First-principles data

DD-PBE0 run on hydrogen interstitial defect in a-Sn-Zn-O, Sn/Zn = 1/2 (remark: a learned potential made the glass; not checked against measurements; some of its traps are shallow in r2SCAN, and may ionise in a larger cell) finished: standard deviation over sites of the energy as a hydroxyl beside two trapped electrons less that as a hydride (charge -1) = 0.33 eV
HSE06 run on hydrogen interstitial defect in a-In-Zn-O, In/Zn = 1/5 (remark: a learned potential made the glass; not checked against measurements; some of its traps are shallow in r2SCAN, and may ionise in a larger cell) finished: standard deviation over sites of the energy as a hydroxyl beside two trapped electrons less that as a hydride (charge -1) = 0.45 eV